We ran r2SCAN+rVV10 on the reaction HfCl4 → HfCl3* + Cl* (opening one of the surface's Si-O bonds) on Cl-terminated α-cristobalite SiO2(101) (4.9 Cl/nm²) (1.63 nm² supercell) and found that its length of the new Hf-O bond in the product is 1.92 Å and its length of the new Cl-Si bond in the product is 2.03 Å.
We ran r2SCAN+rVV10 on the reaction O-H* + Hf(NO3)4 → O-Hf(NO3)3* + HNO3 on amorphous Ta2O5 with 4.7 OH per nm² (1.27 nm² cell) (remark: one patch of a glass that a learned potential made; the slab has a lower form) and found that its length of the new Hf-O bond in the product is 1.85 Å.
We ran r2SCAN+rVV10 on the etch step (*N)2HfF2 + H2O(g) → (*N)HfF2(OH) + *NH (H2O breaking the Hf-N back bond; once the site has reacted with 1 HF; Hf in place of the reacting Si atom; the site also has a dative bond to *NH; the site also has a dative bond to *NH2) on β-Si3N4(0001) with a mixed termination of 6.0 NH2 nm⁻² and 6.0 NH nm⁻² (1.50 nm² surface cell) and found that its length of the new Hf-O bond in the product is 1.93 Å and its length of the new N-H bond in the product is 1.02 Å.
We ran r2SCAN+rVV10 on the reaction OH* + CF3COOH → O2CCF3* + H2O on amorphous HfO2 with 6.7 OH/nm² (1.19 nm² supercell) (remark: one patch of a glass that a learned potential made) and found that its length of the new Hf-O bond in the product is 2.30 Å.
We ran r2SCAN+rVV10 on the reaction Hf(OtBu)4 → Hf(OtBu)3* + OtBu* (Hf(OtBu)4 = tetrakis(tert-butoxo)hafnium) on amorphous TiO2 with 4.1 OH/nm² (1.46 nm² supercell) (remark: one patch of a glass that a learned potential made; the product is barely a minimum) and found that its length of the new Hf-O bond in the product is 2.04 Å and its length of the new O-Ti bond in the product is 1.77 Å.